We ran r2SCAN+rVV10 on the reaction C5H15N2Si* + H* → CH4 + C4H12N2Si* at a full inhibitor layer of tris(dimethylamino)(methyl)silane (bound by SiMe(NMe2)3 + H* → SiC5H15N2* + C2H7N; 1.4 per nm²) on amorphous SiO2 with 4.1 OH per nm² (1.45 nm² cell) (remark: one patch of a glass that a learned potential made; the saddle may be that of another motion; the slab has a lower form) and found that its Bader partial charge on the reacting O atom in the transition-state structure is -1.60 e, its Bader partial charge on the reacting H atom in the transition-state structure is 0.07 e, its Bader partial charge on the reacting Si atom in the transition-state structure is 3.11 e and its Bader partial charge on the reacting C atom in the transition-state structure is -0.07 e.